DFT results

DFT-r2SCAN gives MgGa2HfO6 (space group R3, No. 146) ([11-20] axis strained uniaxially by -1.2%) a min. optical phonon freq. at Γ (imag. as negative) of 143.8 cm-1, a mean high-frequency relative permittivity of 3.929 and a mean long-wavelength refractive index of 1.982. DFT-HSE06 gives PtAu (space group R-3m, No. 166) a min. optical phonon freq. at Γ (imag. as negative) of 65.66 cm-1. PET-OMAD-S+D3(BJ) (machine-learned potential) predicts that YLu2F3Br6 (space group C2/m) (+0.5% uniaxial strain along [001]) has a min. optical phonon freq. at Γ (imag. as negative) of 32.92 cm-1. DFT-PBEsol gives Sc2AsTe (space group P63/mmc) (-1% biaxial strain in the (0001) plane) a min. optical phonon freq. at Γ (imag. as negative) of 83.17 cm-1. PET-MAD-S 1.6 (machine-learned potential) predicts that V4C3 (space group Cmmm, No. 65) has a min. optical phonon freq. at Γ (imag. as negative) of 162.7 cm-1. DFT-r2SCAN predicts that In2AlN3 (space group P3m1, No. 156) (pressurized to 5 GPa) has a min. optical phonon freq. at Γ (imag. as negative) of 68.72 cm-1, a Tr(κL)/3 at 300 K of 64.93 W/(m·K), a lattice thermal conductivity perpendicular to the c axis at 300 K of 72.68 W/(m·K), a κL along the c axis at 300 K of 49.45 W/(m·K) and a directionally averaged lattice thermal conductivity at 300 K without isotope scattering of 65.41 W/(m·K). SevenNet-l3i5 (machine-learned potential) gives Y6Ge3Se2S (space group C2/m, No. 12) (-0.75% isotropic strain within the (001) plane) a min. optical phonon freq. at Γ (imag. as negative) of 69.38 cm-1. DFT-PBEsol gives Hg2Ge2P3Sb (space group C2, No. 5) (keeping the Hg2Ge2P3As lattice) a min. optical phonon freq. at Γ (imag. as negative) of 25.77 cm-1. DFT-r2SCAN predicts that Si3Ge3N8 (space group R-3m, No. 166) (keeping the Zr3Si3N8 lattice) has a min. optical phonon freq. at Γ (imag. as negative) of 158.5 cm-1. r2SCAN+rVV10 predicts that HfZr4Se10 (space group P-3m1, No. 164) has a min. optical phonon freq. at Γ (imag. as negative) of 13.65 cm-1. DFT-PBEsol gives Ga3AlN2P2 (space group Cm) (+0.75% uniaxial strain along [010]) a min. optical phonon freq. at Γ (imag. as negative) of 77.86 cm-1. SevenNet-l3i5 (machine-learned potential) predicts that Ti3TaO7 (space group C2221, No. 20) has a min. optical phonon freq. at Γ (imag. as negative) of -176.3 cm-1. DFT-PBEsol predicts that In2AlGaP3As (space group Cm) (+0.5% biaxial strain in the (010) plane) has a min. optical phonon freq. at Γ (imag. as negative) of 61.44 cm-1. DFT-r2SCAN predicts that Cs3TlF4 (space group R3m, No. 160) (+1% isotropic strain within the (0001) plane) has a min. optical phonon freq. at Γ (imag. as negative) of 34.61 cm-1. DFT-PBEsol gives NiW3B4 (space group Cm) (+1.8% shear strain between [100] and [010]) a min. optical phonon freq. at Γ (imag. as negative) of 86.32 cm-1. HISS predicts that MgCoGa (space group I4mm) (remark: doubtful) has a min. optical phonon freq. at Γ (imag. as negative) of 176.6 cm-1. optB88-vdW predicts that CaPbCl4 (space group P4/mmm, No. 123) has a min. optical phonon freq. at Γ (imag. as negative) of 39.75 cm-1. r2SCAN+D3(BJ) gives MgAcGeBr (space group R-3m, No. 166) (pressurized to 1 GPa) a min. optical phonon freq. at Γ (imag. as negative) of 39.31 cm-1. non-SCC DFTB (tight binding) gives 15R-SiC (space group R3m) (+0.8% uniaxial strain along [11-20]) a min. optical phonon freq. at Γ (imag. as negative) of 170.5 cm-1. DFT-r2SCAN predicts that Cd3Zn2STe4 (space group Cm, No. 8) has a min. optical phonon freq. at Γ (imag. as negative) of 33.00 cm-1. MACE-MPA-0 (machine-learned potential) gives Ga5Al2SbAs6 (space group R3m, No. 160) ([11-20] axis strained uniaxially by +2%) a min. optical phonon freq. at Γ (imag. as negative) of 28.88 cm-1. PET-OMAD-S (machine-learned potential) gives TiAgZnCd (space group P4mm) a min. optical phonon freq. at Γ (imag. as negative) of 90.15 cm-1. rigid-ion Morse (force field) gives BaO (space group P63/mmc) a min. optical phonon freq. at Γ (imag. as negative) of 66.72 cm-1. DFT-r2SCAN predicts that TiCrC2 (space group R3m) has a min. optical phonon freq. at Γ (imag. as negative) of 263.0 cm-1. PET-MAD-S 1.6 (machine-learned potential) gives CaGaAlS4 (space group P4/nbm, No. 125) a min. optical phonon freq. at Γ (imag. as negative) of 75.43 cm-1, a Tr(κL)/3 at 300 K of 2.566 W/(m·K), a lattice thermal conductivity perpendicular to the c axis at 300 K of 1.614 W/(m·K), a κL along the c axis at 300 K of 4.470 W/(m·K) and a directionally averaged lattice thermal conductivity at 300 K without isotope scattering of 2.584 W/(m·K). PET-OMat-S (machine-learned potential) gives Sn4SSeTe2 (space group R-3m) (at 1.5 GPa) a min. optical phonon freq. at Γ (imag. as negative) of 12.46 cm-1. SevenNet-0 (machine-learned potential) predicts that Ni2AuPb (space group P4/mmm) has a min. optical phonon freq. at Γ (imag. as negative) of -35.89 cm-1. DFT-PBEsol gives CaIn2TiO6 (space group R3, No. 146) (pressurized to 6 GPa) a min. optical phonon freq. at Γ (imag. as negative) of 129.9 cm-1, a mean high-frequency relative permittivity of 5.008, a mean long-wavelength refractive index of 2.238 and a double refraction (ne − no) of -0.096. MACE-MPA-0 (machine-learned potential) predicts that C54 RuAl2 ([010] axis strained uniaxially by +0.75%) has a min. optical phonon freq. at Γ (imag. as negative) of 127.3 cm-1. DFT (LDA) gives LaCdAsO (space group P4/nmm, No. 129) a min. optical phonon freq. at Γ (imag. as negative) of 58.05 cm-1. DFT-PBEsol gives In2TaAsO8 (space group Cmmm) (on the lattice of Ga2TaAsO8) a min. optical phonon freq. at Γ (imag. as negative) of -158.4 cm-1, a mean high-frequency relative permittivity of 4.783 and a mean long-wavelength refractive index of 2.187. DFT-HSE06 predicts that Ti5Si (space group Cmmm, No. 65) has a min. optical phonon freq. at Γ (imag. as negative) of 118.9 cm-1.